Calculated properties

formula & symmetry & system & method & remark & result \\
\hline
Ta2Nb3CN4 & P-6m2 & - & r²SCAN+rVV10 & - & electronic density of states near the Fermi level (within about 0.4 eV) 0.301 states/eV per atom \\
trigonal ordered Zr$_{0.25}$Ti$_{0.75}$Zn$_2$ & P3m1 & - & hybrid DFT (HSE06) & - & electronic density of states near the Fermi level (within about 0.4 eV) 0.347 states/eV per atom; spin polarisation in the vicinity of the Fermi level -8.10 %; highest spin magnetic moment among all atomic sites 1.575 Bohr magnetons \\
cubic ScNi$_4$Ga & F-43m & - & MN12-L & - & electronic density of states near the Fermi level (within about 0.4 eV) 0.683 states/eV per atom \\
orthorhombic VGaO$_3$ & Cmcm & - & hybrid DFT (HSE06) & not the ground state & highest spin magnetic moment among all atomic sites 1.712 Bohr magnetons \\
monoclinic Ag$_4$Cu(100) & C2/m & d$_{slab}$ = 9.4 Å & DFT (PBEsol) & - & computed E$_g$ 0.00 eV \\
tetragonal CaTiNbIr$_2$ & I-4m2 & - & OFR2 & - & electronic density of states near the Fermi level (within about 0.4 eV) 0.640 states/eV per atom \\
monoclinic Pb$_5$CdS$_6$(010) & C2/m & d$_{slab}$ = 6.2 Å & DFT (r2SCAN) & - & surface energy per unit area 0.60 J m-2 \\
tetragonal Y$_2$Ir$_3$PdGa$_4$ & P-4m2 & - & DFT (r2SCAN) & - & electronic density of states near the Fermi level (within about 0.4 eV) 0.513 states/eV per atom \\